We ran LAK on r²SCAN geometries on an O atom (bonded to 1 In, 1 Ga and 1 Zn; 3.80 Å from the defect) at interstitial H (charge -1; as a hydroxyl; nearest metals Zn at 2.5 Å, Zn at 2.6 Å, Ga at 2.7 Å, Zn at 2.8 Å and Ga at 3.2 Å) in a-InGaZnO4 model prepared by cooling at 3 K/ps (remark: such values missed their lab check; a learned potential made the glass; metals trap two of the electrons, and in HSE06 such forms are almost never as stable as charge +1; includes a lasting rearrangement of the glass) and found that its ¹⁷O NMR quadrupolar coupling parameter C_Q is 4.13 MHz.